First-principles data

| Formula | Space group | Case | Functional | Remark | Surface energy [J/m2] |
|---|---|---|---|---|---|
| β-MoGe2 | I4/mmm | (100) surface, 6.6 Å film | HSE06 | doubtful: it includes the strain energy of another functional's geometry | 2.35 |
| Cd2P3I | C2/c | (010) surface, 4.6 Å film | BEEF-vdW | doubtful: it includes the strain energy of another functional's geometry | 0.68 |
| intermetallic LaYPt2(010) | Amm2, no. 38 | 7.6 Å film | GGA-PBEsol | - | 1.28 |
| Zr2AuC | Cmcm | (100) surface, 6.5 Å film | r²SCAN | - | 2.15 |
| TiTa2Ge2 (titanium tantalum germanide) | P4/mbm, no. 127 | (100) facet, 6.7 Å film | PET-MAD-S 1.6 (machine-learned potential) | - | 2.45 |
| Pd8Al2Sb (palladium aluminum antimonide) | C2/m, no. 12 | (100) facet, 13.2 Å film | SevenNet-l3i5 (machine-learned potential) | - | 1.52 |
| W5RuIr4 | P4/mmm | (110) surface, 7.8 Å film | r2SCAN+D3(BJ)-ATM+SOC | doubtful: it includes the strain energy of another functional's geometry | 3.91 |
| BaMoO4 (barium molybdenum oxide) | P2_1/m, no. 11 | (001) facet, 7.5 Å film | PET-MAD-S 1.6 (machine-learned potential) | - | 0.34 |
| MgHfZrPd | P4mm | (110) surface, 6.9 Å film | r²SCAN | - | 1.67 |
| intermetallic Mg5Au3(101) | I4/mcm, no. 140 | 11.9 Å film | LDA | doubtful: it includes the strain energy of another functional's geometry | 1.07 |
| Ca8PN4(001) | F-43m, no. 216 | 10.5 Å film | HSE06 | doubtful: it includes the strain energy of another functional's geometry | 0.44 |
| MgCd2S2Te(11-20) | P3m1, no. 156 | 4.2 Å film | HISS+SOC | doubtful: it includes the strain energy of another functional's geometry | 0.29 |
| SrMg4 | I4/m | (001) surface, 10.6 Å film | HSE06 | doubtful: it includes the strain energy of another functional's geometry | 0.57 |
| intermetallic Ti5VRh6(001) | Immm, no. 71 | 6.0 Å film | HSE06 | doubtful: it includes the strain energy of another functional's geometry | 2.33 |
| rock salt PbTe(110) | Fm-3m, no. 225 | 6.8 Å film | SevenNet-l3i5 (machine-learned potential) | - | 0.44 |
| HfCo4As2 (hafnium cobalt arsenide) | P4_2/mnm, no. 136 | (100) facet, 3.5 Å film | GGA-PBEsol | - | 2.13 |
| cubic ZrN(110) | - | 9.7 Å film | r²SCAN | - | 2.75 |
| CoCuSn4 | R-3m | (11-20) surface, 8.8 Å film | WC | doubtful: it includes the strain energy of another functional's geometry | 0.74 |
| C40 NbSi2(0001) | - | 11.0 Å film | LDA | doubtful: it includes the strain energy of another functional's geometry | 2.63 |
| CdZn4S3Se2(100) | I-4m2, no. 119 | 7.8 Å film | GGA-PBEsol | - | 0.42 |
| intermetallic Ta6VFe(100) | I4/mmm, no. 139 | 6.7 Å film | PET-OMat-S (machine-learned potential) | - | 2.31 |
| Mg2Cd2ZnS5 (magnesium cadmium zinc sulfide) | Cm, no. 8 | (010) facet, 4.0 Å film | PBEsol+D3 | doubtful: it includes the strain energy of another functional's geometry | 0.66 |
| alpha-Mg2C3(001) | - | 7.4 Å film | LDA | doubtful: it includes the strain energy of another functional's geometry | 1.15 |
| MnAl | P4/mmm | (101) surface, 8.5 Å film | GGA-PBEsol | - | 2.02 |